DFT results

* second transition state in the aqueous cleavage of the Si-N bond of SiF3-NHSiH3 (a cluster model of silicon nitride) by water (helped by acetic acid), 3 further explicit waters, etchant at 1 mol/L, associative path; at this point: H transfer: ωB97M-V/SMD//B3LYP-D4 Si-N Wiberg bond order (bond to the leaving group) 0.79, intrinsic atomic orbital charge on the central Si 1.97 e, intrinsic atomic orbital charge on the leaving N -1.20 e
* the sixth transition state in the aqueous cleavage of the Si-N bond of Si(NH2)3-NHSi(OH)3 (a cluster model of silicon nitride) by water (helped by H3PO4), 3 further explicit waters, etchant at 1 mol/L, associative path; at this point: Si-O breaks: ωB97M-V/SMD//B3LYP-D4 Si-N Wiberg bond order (bond to the leaving group) 0.78, intrinsic atomic orbital charge on the central Si 1.76 e, intrinsic atomic orbital charge on the leaving N -1.19 e
* second intermediate for Si-N bond breaking in silicon nitride wet etching (cluster model SiF3-N(SiH3)2, aqueous, H2O attack assisted by H3PO4), 3 further explicit waters, etchant at 1 mol/L, associative path; at this point: adduct: ωB97M-V/SMD//B3LYP-D4 Si-N Wiberg bond order (bond to the leaving group) 0.68, intrinsic atomic orbital charge on the central Si 1.95 e, intrinsic atomic orbital charge on the leaving N -1.32 e, Si-O Wiberg bond order (new bond) 0.69
* second intermediate in the aqueous cleavage of the Si-N bond of Si(NH2)(OH)2-N(SiH3)2 (a cluster model of silicon nitride) by HF with H3O⁺, 3 further explicit waters, etchant at 1 mol/L, its parts already together, associative path; at this point: adduct: ωB97M-V/SMD//B3LYP-D4 Si-N Wiberg bond order (bond to the leaving group) 0.45, intrinsic atomic orbital charge on the central Si 1.88 e, intrinsic atomic orbital charge on the leaving N -1.09 e, Si-F Wiberg bond order (new bond) 0.57
* fourth transition state in the aqueous cleavage of the Si-N bond of Si(NH2)3-NHSi(OH)3 (a cluster model of silicon nitride) by OH⁻, 3 further explicit waters, etchant at 1 mol/L, associative path; at this point: H transfer: ωB97M-V/SMD//B3LYP-D4 Si-N Wiberg bond order (bond to the leaving group) 0.44, intrinsic atomic orbital charge on the central Si 1.72 e, intrinsic atomic orbital charge on the leaving N -0.95 e
* fourth transition state in the aqueous cleavage of the Si-N bond of SiF3-NHSiH3 (a cluster model of silicon nitride) by acetic acid, 3 further explicit waters, etchant at 1 mol/L, associative path; at this point: Si-O forms: ωB97M-V/SMD//B3LYP-D4 Si-N Wiberg bond order (bond to the leaving group) 0.47, intrinsic atomic orbital charge on the central Si 1.97 e, intrinsic atomic orbital charge on the leaving N -0.94 e, Si-O Wiberg bond order (forming bond) 0.14
* fourth intermediate in the aqueous cleavage of the Si-N bond of Si(NH2)F2-NH2 (a cluster model of silicon nitride) by water (helped by H3PO4), 3 further explicit waters, etchant at 1 mol/L, associative path; at this point: adduct: ωB97M-V/SMD//B3LYP-D4 Si-N Wiberg bond order (bond to the leaving group) 0.47, intrinsic atomic orbital charge on the central Si 1.89 e, intrinsic atomic orbital charge on the leaving N -0.76 e
* first intermediate on the aqueous Si–N cleavage pathway for H3PO4-assisted water attack on the silicon nitride cluster Si(NHSiH3)2(NH2)-NHSiH3, 3 further explicit waters, etchant at 1 mol/L, associative path; at this point: adduct: ωB97M-V/SMD//B3LYP-D4 Si-N Wiberg bond order (bond to the leaving group) 0.69, intrinsic atomic orbital charge on the central Si 1.71 e, intrinsic atomic orbital charge on the leaving N -1.15 e, Si-O Wiberg bond order (new bond) 0.43
* the second intermediate in the aqueous cleavage of the Si-N bond of Si(OH)2-NH in the ring Si(OH)2NH(SiH2NH)2 (a cluster model of silicon nitride) by F⁻, 3 further explicit waters, etchant at 1 mol/L, associative path; at this point: adduct: ωB97M-V/SMD//B3LYP-D4 Si-N Wiberg bond order (bond to the leaving group) 0.36, intrinsic atomic orbital charge on the central Si 1.85 e, intrinsic atomic orbital charge on the leaving N -0.97 e, Si-F Wiberg bond order (new bond) 0.50
* fourth intermediate in the aqueous cleavage of the Si-N bond of Si(NH2)3-NHSi(CH3)3 (a cluster model of SiCN) by H3PO4, 3 further explicit waters, etchant at 1 mol/L, associative path; at this point: adduct: ωB97M-V/SMD//B3LYP-D4 Si-N Wiberg bond order (bond to the leaving group) 0.73, intrinsic atomic orbital charge on the central Si 1.74 e, intrinsic atomic orbital charge on the leaving N -1.17 e, Si-O Wiberg bond order (new bond) 0.73
* third intermediate in the aqueous cleavage of the Si-N bond of Si(OH)3-NHSiH3 (a cluster model of silicon nitride) by NH3, 3 further explicit waters, etchant at 1 mol/L, associative path; at this point: adduct: ωB97M-V/SMD//B3LYP-D4 Si-N Wiberg bond order (bond to the leaving group) 0.38, intrinsic atomic orbital charge on the central Si 1.80 e, intrinsic atomic orbital charge on the leaving N -0.93 e
* the first transition state in the aqueous cleavage of the Si-N bond of SiF3-N(SiH3)2 (a cluster model of silicon nitride) by HF with HCl, 3 further explicit waters, etchant at 1 mol/L, its parts already together, associative path; at this point: Si-F forms: ωB97M-V/SMD//B3LYP-D4 Si-N Wiberg bond order (bond to the leaving group) 0.81, intrinsic atomic orbital charge on the central Si 2.02 e, intrinsic atomic orbital charge on the leaving N -1.35 e, Si-F Wiberg bond order (forming bond) 0.14
* intermediate in the aqueous cleavage of the Si-N bond of Si(OH)3-NH2 (a cluster model of silicon nitride) by water, 2 further explicit waters, in pure water, associative path; at this point: adduct: ωB97M-V/SMD//B3LYP-D4 Si-N Wiberg bond order (bond to the leaving group) 0.40, intrinsic atomic orbital charge on the central Si 1.86 e, intrinsic atomic orbital charge on the leaving N -0.76 e
* sixth intermediate in the aqueous cleavage of the Si-N bond of Si(NH2)2(OH)-NHSiH3 (a cluster model of silicon nitride) by acetic acid, 3 further explicit waters, etchant at 1 mol/L, associative path; at this point: adduct: ωB97M-V/SMD//B3LYP-D4 Si-N Wiberg bond order (bond to the leaving group) 0.39, intrinsic atomic orbital charge on the central Si 1.74 e, intrinsic atomic orbital charge on the leaving N -0.92 e
* second transition structure along the aqueous reaction pathway for F⁻-mediated Si–N scission in SiBN modeled as a Si(NH2)3-NHBH2 cluster, 3 further explicit waters, etchant at 1 mol/L, associative path; at this point: Si-N breaks and H transfer: ωB97M-V/SMD//B3LYP-D4 Si-N Wiberg bond order (bond to the leaving group) 0.30, intrinsic atomic orbital charge on the central Si 1.77 e, intrinsic atomic orbital charge on the leaving N -0.87 e
* first transition state in the aqueous cleavage of the Si-N bond of Si(NH2)2(OH)-NHSiH3 (a cluster model of silicon nitride) by HF with HCl, 3 further explicit waters, etchant at 1 mol/L, its parts already together, associative path; at this point: Si-F forms: ωB97M-V/SMD//B3LYP-D4 Si-N Wiberg bond order (bond to the leaving group) 0.87, intrinsic atomic orbital charge on the central Si 1.86 e, intrinsic atomic orbital charge on the leaving N -1.19 e, Si-F Wiberg bond order (forming bond) 0.07
* third transition state in the aqueous cleavage of the Si-N bond of Si(NH2)3-N(SiH3)2 (a cluster model of silicon nitride) by HF with H3O⁺, 3 further explicit waters, etchant at 1 mol/L, its parts already together, associative path; at this point: H transfer: ωB97M-V/SMD//B3LYP-D4 Si-N Wiberg bond order (bond to the leaving group) 0.71, intrinsic atomic orbital charge on the central Si 1.75 e, intrinsic atomic orbital charge on the leaving N -1.34 e
* the first transition state in the aqueous cleavage of the Si-N bond of Si(OH)3-NHCH3 (a cluster model of SiCN) by F⁻, 3 further explicit waters, etchant at 1 mol/L, associative path; at this point: Si-F forms: ωB97M-V/SMD//B3LYP-D4 Si-N Wiberg bond order (bond to the leaving group) 0.72, intrinsic atomic orbital charge on the central Si 1.86 e, intrinsic atomic orbital charge on the leaving N -0.85 e, Si-F Wiberg bond order (forming bond) 0.21
* seventh intermediate in the aqueous cleavage of the Si-N bond of Si(NH2)2F-NHSiH3 (a cluster model of silicon nitride) by water (helped by H3PO4), 3 further explicit waters, etchant at 1 mol/L, associative path; at this point: adduct: ωB97M-V/SMD//B3LYP-D4 Si-N Wiberg bond order (bond to the leaving group) 0.45, intrinsic atomic orbital charge on the central Si 1.81 e, intrinsic atomic orbital charge on the leaving N -0.93 e
* third activated complex of the reaction in which an aqueous OH⁻ ion breaks the silicon–nitrogen bond of the SiCN model compound Si(OH)3-NHCH3, 3 further explicit waters, etchant at 1 mol/L, associative path; at this point: H transfer: ωB97M-V/SMD//B3LYP-D4 Si-N Wiberg bond order (bond to the leaving group) 0.35, intrinsic atomic orbital charge on the central Si 1.83 e, intrinsic atomic orbital charge on the leaving N -0.61 e
* the first intermediate in the aqueous cleavage of the Si-N bond of Si(NH2)3-N(SiH3)2 (a cluster model of silicon nitride) by H2SO4, 3 further explicit waters, etchant at 1 mol/L, its parts already together, associative path; at this point: adduct: ωB97M-V/SMD//B3LYP-D4 Si-N Wiberg bond order (bond to the leaving group) 0.75, intrinsic atomic orbital charge on the central Si 1.73 e, intrinsic atomic orbital charge on the leaving N -1.33 e, Si-O Wiberg bond order (new bond) 0.46
* second intermediate in the aqueous cleavage of the Si-N bond of Si(NH2)3-NH2 (a cluster model of silicon nitride) by OH⁻ with N(CH3)4⁺, 3 further explicit waters, etchant at 1 mol/L, its parts already together, associative path; at this point: adduct: ωB97M-V/SMD//B3LYP-D4 Si-N Wiberg bond order (bond to the leaving group) 0.29, intrinsic atomic orbital charge on the central Si 1.72 e, intrinsic atomic orbital charge on the leaving N -0.78 e, Si-O Wiberg bond order (new bond) 0.64
* third transition state in the aqueous cleavage of the Si-N bond of Si(NH2)2F-NHSiH3 (a cluster model of silicon nitride) by F⁻, 3 further explicit waters, etchant at 1 mol/L, associative path; at this point: Si-F forms: ωB97M-V/SMD//B3LYP-D4 Si-N Wiberg bond order (bond to the leaving group) 0.68, intrinsic atomic orbital charge on the central Si 1.80 e, intrinsic atomic orbital charge on the leaving N -1.20 e, Si-F Wiberg bond order (forming bond) 0.19
* fourth transition state in the aqueous cleavage of the Si-N bond of Si(NH2)3-N(SiH3)2 (a cluster model of silicon nitride) by water (helped by NH3), 3 further explicit waters, etchant at 1 mol/L, associative path; at this point: H transfer: ωB97M-V/SMD//B3LYP-D4 Si-N Wiberg bond order (bond to the leaving group) 0.45, intrinsic atomic orbital charge on the central Si 1.69 e, intrinsic atomic orbital charge on the leaving N -1.21 e
* second transition state in the aqueous cleavage of the Si-N bond of Si(OH)2-NH in the ring Si(OH)2NH(SiH2NH) (a cluster model of silicon nitride) by acid hydrolysis with H3O⁺, 3 further explicit waters, etchant at 1 mol/L, associative path; at this point: Si-N breaks and H transfer: ωB97M-V/SMD//B3LYP-D4 Si-N Wiberg bond order (bond to the leaving group) 0.24, intrinsic atomic orbital charge on the central Si 1.85 e, intrinsic atomic orbital charge on the leaving N -0.99 e
* third intermediate in the aqueous cleavage of the Si-N bond of SiF3-NHSiH3 (a cluster model of silicon nitride) by two HF, 3 further explicit waters, etchant at 1 mol/L, its parts already together, associative path; at this point: adduct: ωB97M-V/SMD//B3LYP-D4 Si-N Wiberg bond order (bond to the leaving group) 0.43, intrinsic atomic orbital charge on the central Si 1.99 e, intrinsic atomic orbital charge on the leaving N -0.94 e
* the third transition state in the aqueous cleavage of the Si-N bond of Si(NH2)2-NH in the ring Si(NH2)2NH(SiH2NH) (a cluster model of silicon nitride) by water (helped by H3PO4), 3 further explicit waters, etchant at 1 mol/L, associative path; at this point: 2 H transfers: ωB97M-V/SMD//B3LYP-D4 Si-N Wiberg bond order (bond to the leaving group) 0.41, intrinsic atomic orbital charge on the central Si 1.76 e, intrinsic atomic orbital charge on the leaving N -0.96 e
* third transition state in the aqueous cleavage of the Si-N bond of Si(CH3)(NH2)2-NHSiH3 (a cluster model of SiCN) by HF with H3O⁺, 3 further explicit waters, etchant at 1 mol/L, its parts already together, associative path; at this point: H transfer: ωB97M-V/SMD//B3LYP-D4 Si-N Wiberg bond order (bond to the leaving group) 0.64, intrinsic atomic orbital charge on the central Si 1.71 e, intrinsic atomic orbital charge on the leaving N -1.06 e
* first transition state in the aqueous cleavage of the Si-N bond of SiCl(OH)2-NHSiH3 (a cluster model of nitride with leftover Cl) by H3PO4, 3 further explicit waters, etchant at 1 mol/L, associative path; at this point: Si-O forms: ωB97M-V/SMD//B3LYP-D4 Si-N Wiberg bond order (bond to the leaving group) 0.81, intrinsic atomic orbital charge on the central Si 1.71 e, intrinsic atomic orbital charge on the leaving N -1.19 e, Si-O Wiberg bond order (forming bond) 0.17
* third intermediate in the aqueous cleavage of the Si-N bond of Si(NH2)(OH)2-N(SiH3)2 (a cluster model of silicon nitride) by HF2⁻, 3 further explicit waters, etchant at 1 mol/L, associative path; at this point: adduct: ωB97M-V/SMD//B3LYP-D4 Si-N Wiberg bond order (bond to the leaving group) 0.38, intrinsic atomic orbital charge on the central Si 1.86 e, intrinsic atomic orbital charge on the leaving N -1.14 e
* second intermediate in the aqueous cleavage of the Si-N bond of Si(OPO(OH)2)(OH)2-NHSiH3 (a cluster model of nitride in phosphoric acid) by HF2⁻, 3 further explicit waters, etchant at 1 mol/L, associative path; at this point: adduct: ωB97M-V/SMD//B3LYP-D4 Si-N Wiberg bond order (bond to the leaving group) 0.43, intrinsic atomic orbital charge on the central Si 1.90 e, intrinsic atomic orbital charge on the leaving N -0.96 e, Si-F Wiberg bond order (new bond) 0.52
* the fourth intermediate in the aqueous cleavage of the Si-N bond of Si(NH2)2F-N(SiH3)2 (a cluster model of silicon nitride) by acid hydrolysis with H3O⁺, 3 further explicit waters, etchant at 1 mol/L, associative path; at this point: adduct: ωB97M-V/SMD//B3LYP-D4 Si-N Wiberg bond order (bond to the leaving group) 0.64, intrinsic atomic orbital charge on the central Si 1.80 e, intrinsic atomic orbital charge on the leaving N -1.33 e